{"formula": "Co₅Nb", "sg": "F-43m", "xc": "r²SCAN", "maximum local magnetic moment [Bohr magnetons]": 1.81, "magnetic polarization J [T]": 1.23, "spin polarization ratio at the Fermi energy (absolute value) [%]": 51, "energetic preference for ferromagnetism over the lowest-lying alternative ordering [meV per magnetic atom]": 73}
{"formula": "ordered ScSe₀.₂S₀.₈", "sg": "R-3m", "xc": "GGA-PBEsol", "magnetization M [Bohr magnetons per atom]": 0.00}
{"formula": "brownmillerite In₂O₅Sr₂", "sg": "Ima2", "xc": "G0W0@r2SCAN", "calculated difference between the direct and fundamental G0W0 band gaps without excitonic effects [eV]": 0.00}
{"formula": "Cd₃Se₄TeZn₂", "sg": "Cm", "xc": "HSE", "calculated energy gap [eV]": 1.61}
{"formula": "ordered Mg₀.₄Cd₀.₆Se", "sg": "I-4m2", "xc": "r2SCAN+rVV10", "bulk modulus B [GPa]": 53}
{"formula": "O₅₆P₁₆VW₇", "sg": "P-1", "xc": "r2SCAN+U", "volume per atom [Å³/atom]": 12.9}
{"formula": "Ag₂AlInO₄", "sg": "P2/m", "xc": "r²SCAN", "magnetization M [Bohr magnetons per atom]": 0.00}
{"formula": "B6P", "sg": "R-3m", "case": "(01-12) surface", "xc": "r2SCAN+rVV10", "E_surf [J/m²]": 2.93}
{"formula": "O₄SnSr₂", "sg": "Cmce", "xc": "r²SCAN", "volume per atom [Å³/atom]": 14.9}
{"formula": "O₇Sr₂Ta₂", "sg": "Fd-3m", "xc": "r²SCAN", "shear modulus [GPa]": 105, "Young's modulus [GPa]": 260}
{"formula": "PSbSnZn", "sg": "Cc", "xc": "HSE", "calculated energy gap [eV]": 0.88}
{"formula": "Sb16Te3", "sg": "R-3m", "xc": "r2SCAN+D4", "shear modulus [GPa]": 24, "Young's modulus [GPa]": 60}
{"formula": "Hf2ZnSb3", "sg": "P-4m2", "xc": "r²SCAN", "magnetization M [Bohr magnetons per atom]": 0.00}
{"formula": "CuPS", "sg": "Pnma", "case": "(011) face", "xc": "r²SCAN", "workfunction [eV]": 5.29}
{"formula": "CrNb₄Si₃", "sg": "I4/mcm", "case": "(321) face", "xc": "r²SCAN", "non-dissociative H₂O adsorption energy with the r2SCAN functional [eV]": -0.99}
{"formula": "MnPt₂Ta", "sg": "P4/mmm", "xc": "r²SCAN", "shear modulus [GPa]": 111, "Young's modulus [GPa]": 283}